| Crystal | Symmetry | Functional | Remark | Result |
|---|---|---|---|---|
| HfZr2PbO8 | I-42m, tetragonal | AK13 | doubtful | mh* (harmonic average over directions) 2.272 m₀ |
| Pb3SnTe4 | R-3m | BEEF-vdW | doubtful | mh* (harmonic average over directions) 0.107 m₀ |
| TlPbTeBr | R3m, rhombohedral | r2SCAN meta-GGA | - | mh* (harmonic average over directions) 0.413 m₀ |
| Ca4H6BrCl | C2/m, monoclinic | r2SCAN meta-GGA | - | mh* (harmonic average over directions) 0.269 m₀; highest zone-center phonon frequency of the computed cell 1159 cm^-1; excess enthalpy over a mechanical mixture of P-3m1 Ca2H3Br and P-3m1 Ca2H3Cl 2.750 meV/atom |
| SnGeSSe3 | Pm, monoclinic | r²SCAN+D3(BJ) | doubtful: the gap is so narrow that the bands may be inverted | mh* (harmonic average over directions) 0.483 m₀ |
| BaCdF4 | Cmcm, orthorhombic | r²SCAN+D3(BJ) | doubtful | mh* (harmonic average over directions) 2.444 m₀ |
| Mg3BN3 | P6_3/m, hexagonal | TASK | - | mh* (harmonic average over directions) 1.870 m₀ |
| Sr2Ca4P3At3 | C2/m | r²SCAN+D3(BJ) | - | mh* (harmonic average over directions) 0.671 m₀ |
| SrSWO6 | P3, trigonal | DFT (PBEsol) | - | mh* (harmonic average over directions) 7.026 m₀; VRH shear modulus G 20.19 GPa; VRH-averaged elastic modulus E 53.31 GPa; c11 88.57 GPa; c12 54.40 GPa |
| Na2GeCl4 | Cmmm, orthorhombic | r2SCAN meta-GGA | - | mh* (harmonic average over directions) 2.151 m₀; highest zone-center phonon frequency of the computed cell 222.3 cm^-1 |
| RbAgCl2 | P4/nmm, tetragonal | DFT (PBEsol) | doubtful | mh* (harmonic average over directions) 1.551 m₀ |
| Bi2GeSb2Te7 | P-3m1, trigonal | r²SCAN+rVV10 | - | mh* (harmonic average over directions) 0.122 m₀ |
| KGaSe2 | I-42d | DFT-LDA | - | mh* (harmonic average over directions) 0.472 m₀ |
| KFeO3 | R3, rhombohedral | LDA+U | doubtful | mh* (harmonic average over directions) 2.208 m₀ |
| CdAgRhH6 | F-43m, cubic | LMBJ | - | mh* (harmonic average over directions) 1.108 m₀ |
| Ag2HgSnS4 | I-42m, tetragonal | r2SCAN meta-GGA | - | mh* (harmonic average over directions) 0.178 m₀ |
| AcAg2BSe3S | P1, triclinic | r2SCAN meta-GGA | - | mh* (harmonic average over directions) 0.383 m₀; excess enthalpy over a mechanical mixture of I222 AcAg2BS4 and I222 AcAg2BSe4 3.464 meV/atom |
| MgGa2SnN4 | Pmm2 | r2SCAN meta-GGA | doubtful | mh* (harmonic average over directions) 1.212 m₀ |
| Au3NbSe2Te2 | Cmm2 | SOGGA | - | mh* (harmonic average over directions) 0.318 m₀ |
| CsRbHfCl2I4 | Cm, monoclinic | HSE06 hybrid DFT | - | mh* (harmonic average over directions) 1.443 m₀; highest zone-center phonon frequency of the computed cell 290.0 cm^-1; excess enthalpy over a mechanical mixture of C2/m Rb2HfCl2I4 and C2/m Cs2HfCl2I4 0.979 meV/atom |
| InAl3As2SbP | Pm, monoclinic | r2SCAN meta-GGA | - | mh* (harmonic average over directions) 0.216 m₀ |
| HfTiSi4C6 | Cm, monoclinic | r2SCAN meta-GGA | - | mh* (harmonic average over directions) 1.045 m₀ |
| KGeP | R3m, rhombohedral | DFT (PBEsol) | - | mh* (harmonic average over directions) 0.334 m₀; VRH shear modulus G 27.06 GPa; VRH-averaged elastic modulus E 66.09 GPa; c11 89.27 GPa; c12 22.45 GPa |
| CsKCd2P2 | P-3m1, trigonal | DFT (PBEsol) | - | mh* (harmonic average over directions) 0.084 m₀; VRH shear modulus G 20.80 GPa; VRH-averaged elastic modulus E 51.43 GPa; c11 92.04 GPa; c12 34.43 GPa |